Simulation summary

* amorphous Al2O3/amorphous InGaZnO4 heterostructure, O atom (bonded to 2 Ga at 1.92 to 1.93 Å and 2 Zn at 1.97 to 2.01 Å; 3.5 Å into the amorphous InGaZnO4 from the interface) in a stack: DFT-HSE06 (remark: one small model of the interface) intrinsic-atomic-orbital (IAO) charge of O (ground state) -1.00 e
* aqueous equilibrium [Ru(H2O)6]³⁺ + C10H12N2O8⁴⁻ ⇌ [Ru(C10H12N2O8)(H2O)]⁻ + 5 H2O, ligand, in any protonation state: ethylenediaminetetraacetate: PBE0-D3(BJ)/SMD//B3LYP-D4 with no outer waters (remark: the same calculation in ωB97M-V/SMD missed its lab check; the method's mean absolute error on like measurements is 8.8 log units) log10 of the binding constant at 25 °C 77.8
* arsenopyrite-type CoSb2, r2SCAN-relaxed structure, b < a < c: r2SCAN + Boltzmann transport with a constant relaxation time (remark: this method missed its lab check on Hall coefficients for a constant mean free path; a component's sign depends on the scattering that is assumed) ordinary weak-field Hall coefficient at 295 K (negative if electron-like) (averaged over directions) 149 ×10⁻¹⁰ m³/C
* ionizing electron–AlCl(NH3) collision producing AlCl + NH3⁺ + 2e in the gas phase: B2GP-PLYP-D3(BJ)//ωB97X-D3(BJ) (remark: not checked against measurements) thermochemical threshold energy at 0 K 10.48 eV
* InGaZnO4 in a low-density amorphous state at 5.24 g/cm³, Ga atom (bonded to 5 O; 3.30 Å from the defect) at interstitial H (charge -1; as H on metal; nearest metals Ga at 1.6 Å, Zn at 1.8 Å, Ga at 3.0 Å, Zn at 3.2 Å and Ga at 3.3 Å): LAK on r2SCAN geometries (remark: such values missed their lab check; a learned potential made the glass; usually not the lowest form at this charge) quadrupole coupling C_Q of ⁷¹Ga 13.2 MHz
* wurtzite AlN co-doped with Be (4.17% of cation sites) and Sn (4.17% of cation sites), single-domain, fully relaxed Al44Be2Sn2N48 supercell, one special quasi-random structure: r2SCAN+rVV10 clamped-ion piezoelectric constant e33 -0.44 C/m², internal-strain part of the piezoelectric constant e33 1.94 C/m², clamped-ion elastic constant C33 471 GPa
* intralayer interstitial B in free-standing monolayer MoSe2 (2H phase): DFT-HSE06 (remark: such values missed their lab check) transition level above valence band (+1/0) 0.69 eV, transition level below conduction band (+1/0) 1.28 eV, transition level relative to the vacuum level (+1/0) -5.03 eV, transition level above valence band (0/-1) 1.28 eV, transition level below conduction band (0/-1) 0.70 eV, transition level relative to the vacuum level (0/-1) -4.45 eV
* hydrogenated amorphous silicon nitride (SiN:H) with 20% H (modelled as Si44N62H26), reaction Si-H + HBr → Si-Br + H2 of one molecule with one Si-H bond, at one 1.48 Å bond picked as typical, with the attacked Si bonded to 1 H and 3 N, and the leaving H to 1 Si, with the molecule beside it, before it reacts: r2SCAN+rVV10 (remark: the glass is a bond-switching model) Bader charge of the attacked Si 2.99 e, Bader charge of the leaving H -0.68 e, Bader charge of the molecule's Br -0.13 e, Bader charge of the transferred H 0.12 e
* gas-phase ion-pair formation e⁻ + Mo(NtBu)(NH2) → Mo(NtBu)⁺ + NH2⁻ + e⁻: r2SCAN-D4//ωB97X-D3(BJ) (remark: not checked against measurements) thermochemical threshold energy at 0 K 9.28 eV
* anatase TiO2, Si_Ti: DFT-HSE06 (remark: this charge state isn't settled) distance from the Si atom to its nearest neighbour, O (charge 0) 1.78 Å, displacement of the Si atom from the lattice site (charge 0) 0.00 Å
* B substituting for one Pt atom at a depth of 4.0 Å in Si-terminated PtSi(011), axis convention b < a < c, B relaxes away from the substitutional site: rev-vdW-DF2 height of B above the clean surface's top atoms -4.12 Å, displacement of B from the lattice site 0.90 Å, distance from B to the nearest Si 2.00 Å, distance from B to the nearest Pt 2.23 Å, Bader charge of B -1.48 e, largest displacement of a host atom 0.68 Å
* one Ag atom on a free-standing trigonal-prismatic (1H) MoS2 monolayer lacking one S atom in the upper face and the S atom directly beneath it, adsorption site, 79-atom periodic sheet: HSE06+rVV10 on r2SCAN+rVV10 geometries highest filled level relative to the vacuum (on the atom's side) -5.47 eV, lowest empty level relative to the vacuum (on the atom's side) -4.33 eV